First-principles data

pristine monoclinic HfO2(001), surface O atom (bonded to 2 Hf, and to Ga of the adsorbate; level with the adsorbate-free surface's top heavy atom) beside intact adsorbed GaEt3, coverage 0.95 per nm² | r2SCAN on r2SCAN+rVV10 geometries (remark: the surface is metastable, as it has a lower form) | net Bader charge of the oxygen atom in the ground state: -1.32 e | O Bader charge (core-hole state, incl. hole charge): -0.80 e
hexagonal La2O3, substitutional Si impurity at the La site neighboring a H interstitial, charge 0 | r2SCAN | net Bader charge of one oxygen atom located 3.5 Å from the centre of the defect: -1.43 e | mean Bader charge per atom for 2 O atoms lying 3.6 Å from the defect center: -1.40 e | mean Bader charge per atom for 2 O atoms lying 4.2 Å from the defect center: -1.36 e | net Bader charge of one lanthanum atom located 4.8 Å from the centre of the defect: 2.08 e | net Bader charge of one oxygen atom located 4.9 Å from the centre of the defect: -1.36 e | net Bader charge of one oxygen atom located 5.5 Å from the centre of the defect: -1.40 e
monoclinic ZrO2 in P21/c, C on O's site next to Ga on Zr's site, charge -3, on the O site with 4 Zr at 2.15 to 2.27 Å | r2SCAN | mean Bader charge per atom for 2 O atoms lying 3.0 Å from the defect center: -1.32 e | net Bader charge of one oxygen atom located 3.1 Å from the centre of the defect: -1.31 e | net Bader charge of one oxygen atom located 3.3 Å from the centre of the defect: -1.31 e | O QTAIM charge (single atom, 3.5 Å from the defect centre, lower-valued of 2 site types there): -1.37 e | Bader charge on a single O atom at 3.5 Å from the defect centre, the higher of 2 distinct values there: -1.31 e | net Bader charge of one oxygen atom located 3.7 Å from the centre of the defect: -1.37 e